Computed values

Measurements on TiO2 (rutile, P42/mnm) find a mean surface energy of 2.2 J/m² (anhydrous surface). the titanium dioxide (001) surface (Pbcn, orthorhombic) was studied in r²SCAN, where its surface energy equals 1.28 J/m².

Within DD-r²SCANH with spin-orbit coupling, ordered Mg0.75Zn0.25O (Pm-3m, cubic) is found to have a calculated band gap of 5.92 eV.